1. dissociative attachment of an electron to an isolated LaCl3(thf) molecule to give atomic chlorine and a LaCl2(thf)⁻ anion made up of loosely bound fragments, thf: tetrahydrofuran: B2GP-PLYP-D3(BJ)//ωB97X-D3(BJ) (remark: not checked against measurements) reaction threshold energy from thermochemistry at 0 K 5.22 eV
2. gas-phase dissociative ionization e⁻ + MnCp(CO)(PF3) → Mn(CO)(PF3) + Cp⁺ + 2 e⁻: r2SCAN-D4//ωB97X-D3(BJ) (remark: not checked against measurements; a ground state's spin is unsure) reaction threshold energy from thermochemistry at 0 K 11.97 eV
3. electron ionization of gaseous Cr(CO)4(PF3) with neutral loss of Cr(CO)3(PF3) to leave CO⁺ and 2 free electrons: r2SCAN-D4//ωB97X-D3(BJ) (remark: not checked against measurements) reaction threshold energy from thermochemistry at 0 K 15.79 eV
4. the gas-phase ion-pair formation e⁻ + Sn(hmds)(OH) → Sn(OH)⁺ + hmds⁻ + e⁻, hmds: bis(trimethylsilyl)amido: r2SCAN-D4//ωB97X-D3(BJ) (remark: not checked against measurements) reaction threshold energy from thermochemistry at 0 K 7.68 eV
5. gas-phase ion-pair formation e⁻ + Zn(Me-amd) → Zn⁺ + Me-amd⁻ + e⁻, Me-amd: N,N'-dimethylacetamidinato: CCSD(T)//ωB97X-D3(BJ) (remark: not checked against measurements) reaction threshold energy from thermochemistry at 0 K 9.03 eV
6. gas-phase dissociative electron attachment e⁻ + TaEtCl4 → TaCl4 + C2H5⁻: CCSD(T)//ωB97X-D3(BJ) (remark: not checked against measurements) reaction threshold energy from thermochemistry at 0 K 2.48 eV
7. gas-phase dissociative ionization e⁻ + Cu(nacnac)(SMe2) → Cu(SMe2) + nacnac⁺ (rearranged) + 2 e⁻, nacnac: N,N'-dimethyl-2,4-pentanediiminato: ωB97M-V//ωB97X-D3(BJ) (remark: not checked against measurements) reaction threshold energy from thermochemistry at 0 K 8.35 eV
8. gas-phase dissociative ionization e⁻ + SiMe3(OtBu) → SiMe2(OtBu)⁺ + CH3 + 2 e⁻: CCSD(T)//ωB97X-D3(BJ) (remark: not checked against measurements) reaction threshold energy from thermochemistry at 0 K 9.72 eV
9. gas-phase negative ion formation via e⁻ + BCl2(NiPr2) → BCl(NiPr2) + Cl⁻: B2GP-PLYP-D3(BJ)//ωB97X-D3(BJ) (remark: not checked against measurements) reaction threshold energy from thermochemistry at 0 K 1.48 eV
10. gas-phase dissociative ionization e⁻ + Ni(OH)(iPr-amd) → Ni(OH)⁺ + iPr-amd + 2 e⁻, iPr-amd: N,N'-diisopropylacetamidinato: r2SCAN-D4//ωB97X-D3(BJ) (remark: not checked against measurements) reaction threshold energy from thermochemistry at 0 K 12.19 eV
11. gas-phase dissociative ionization e⁻ + Mo(NtBu)Cl → MoCl + NtBu⁺ (rearranged) + 2 e⁻: CCSD(T)//ωB97X-D3(BJ) (remark: not checked against measurements; some of this molecule's thresholds have a large triples correction) reaction threshold energy from thermochemistry at 0 K 11.13 eV
12. gas-phase dissociative electron attachment e⁻ + NbF5(PMe3) → NbF4(PMe3)⁻ + F: PBE0-D3(BJ)//ωB97X-D3(BJ) (remark: not checked against measurements) reaction threshold energy from thermochemistry at 0 K 4.32 eV
13. gas-phase dissociative ionization e⁻ + PMe2(OiPr) → PMe2⁺ + OiPr + 2 e⁻: r2SCAN-D4//ωB97X-D3(BJ) (remark: not checked against measurements) reaction threshold energy from thermochemistry at 0 K 11.42 eV
14. gas-phase dissociative electron attachment e⁻ + SbH2(NHtBu) → SbH2⁻ + NHtBu: PBE0-D3(BJ)//ωB97X-D3(BJ) (remark: not checked against measurements) reaction threshold energy from thermochemistry at 0 K 0.95 eV
15. gas-phase dissociative ionization e⁻ + NbCl5(OMe2) → NbCl4(OMe2) + Cl⁺ + 2 e⁻: ωB97M-V//ωB97X-D3(BJ) (remark: not checked against measurements) reaction threshold energy from thermochemistry at 0 K 15.68 eV
16. electron-attachment-induced CO loss from gas-phase Mn(CF3)(CO)4 giving Mn(CF3)(CO)3⁻: ωB97M-V//ωB97X-D3(BJ) (remark: not checked against measurements; the double hybrid and the other functionals disagree) reaction threshold energy from thermochemistry at 0 K -0.66 eV
17. gas-phase ion-pair formation e⁻ + NbCl4(NHMe) → NbCl4⁻ + NHMe⁺ (rearranged) + e⁻: CCSD(T)//ωB97X-D3(BJ) (remark: not checked against measurements; some of this molecule's thresholds have a large triples correction) reaction threshold energy from thermochemistry at 0 K 6.16 eV
18. the gas-phase dissociative electron attachment e⁻ + WF4Cl2 → WF4Cl⁻ + Cl: CCSD(T)//ωB97X-D3(BJ) (remark: not checked against measurements; a large triples correction) reaction threshold energy from thermochemistry at 0 K 0.20 eV
19. gas-phase dissociative ionization e⁻ + Rh(iPr-amd)(C2H4) → Rh(iPr-amd) + C2H4⁺ + 2 e⁻, iPr-amd: N,N'-diisopropylacetamidinato: r2SCAN-D4//ωB97X-D3(BJ) (remark: not checked against measurements; a ground state's spin is unsure) reaction threshold energy from thermochemistry at 0 K 12.34 eV
20. the gas-phase dissociative electron attachment e⁻ + CrO2(OH)(OiPr) → CrO2(OH)⁻ + OiPr: B2GP-PLYP-D3(BJ)//ωB97X-D3(BJ) (remark: not checked against measurements; the double hybrid and the other functionals disagree) reaction threshold energy from thermochemistry at 0 K 2.20 eV
21. gas-phase dissociative ionization e⁻ + HfI(NMe2)2 → HfI(NMe2) + NMe2⁺ (rearranged) + 2 e⁻: r2SCAN-D4//ωB97X-D3(BJ) (remark: not checked against measurements) reaction threshold energy from thermochemistry at 0 K 10.01 eV
22. gas-phase DEA of GeF(hmds) with loss of a neutral bis(trimethylsilyl)aminyl radical to give GeF⁻, hmds: bis(trimethylsilyl)amido: r2SCAN-D4//ωB97X-D3(BJ) (remark: not checked against measurements) reaction threshold energy from thermochemistry at 0 K 2.76 eV
23. gas-phase dissociative ionization e⁻ + Hf(OMe)4(NMe3) → Hf(OMe)3(NMe3)⁺ + OCH3 + 2 e⁻: B2GP-PLYP-D3(BJ)//ωB97X-D3(BJ) (remark: not checked against measurements) reaction threshold energy from thermochemistry at 0 K 8.98 eV
24. gas-phase dissociative ionization e⁻ + Si(NMe2)4 → Si(NMe2)3 + NMe2⁺ (rearranged) + 2 e⁻: ωB97M-V//ωB97X-D3(BJ) (remark: not checked against measurements) reaction threshold energy from thermochemistry at 0 K 10.07 eV
25. gas-phase ion-pair formation e⁻ + ReO(NMe2) → ReO⁻ + NMe2⁺ (rearranged) + e⁻: PBE0-D3(BJ)//ωB97X-D3(BJ) (remark: not checked against measurements) reaction threshold energy from thermochemistry at 0 K 8.27 eV
26. the gas-phase dissociative ionization e⁻ + SnMe2(NMe2) → SnMe2 + NMe2⁺ (rearranged) + 2 e⁻: CCSD(T)//ωB97X-D3(BJ) (remark: not checked against measurements) reaction threshold energy from thermochemistry at 0 K 7.36 eV
27. gas-phase ion-pair formation e⁻ + TiF(NMe2) → TiF⁻ + NMe2⁺ (rearranged) + e⁻: CCSD(T)//ωB97X-D3(BJ) (remark: not checked against measurements) reaction threshold energy from thermochemistry at 0 K 8.44 eV
28. gas-phase dissociative ionization e⁻ + GeCl3(NMe2) → GeCl3 + NMe2⁺ (rearranged) + 2 e⁻: CCSD(T)//ωB97X-D3(BJ) (remark: not checked against measurements) reaction threshold energy from thermochemistry at 0 K 8.99 eV
29. gas-phase ion-pair formation e⁻ + MoO(NMe2) → MoO⁻ + NMe2⁺ (rearranged) + e⁻: r2SCAN-D4//ωB97X-D3(BJ) (remark: not checked against measurements; a ground state's spin is unsure) reaction threshold energy from thermochemistry at 0 K 8.61 eV
30. the gas-phase dissociative electron attachment e⁻ + La(OH)(OEt)2 → La(OEt)2⁻ + OH: B2GP-PLYP-D3(BJ)//ωB97X-D3(BJ) (remark: not checked against measurements) reaction threshold energy from thermochemistry at 0 K 4.48 eV
31. gas-phase dissociative electron attachment e⁻ + SeH(NEt2) → SeH⁻ + NEt2: r2SCAN-D4//ωB97X-D3(BJ) (remark: not checked against measurements) reaction threshold energy from thermochemistry at 0 K -0.33 eV
32. gas-phase dissociative electron attachment e⁻ + Te(tBu)Cl → Te(tBu)⁻ + Cl: r2SCAN-D4//ωB97X-D3(BJ) (remark: not checked against measurements) reaction threshold energy from thermochemistry at 0 K 0.98 eV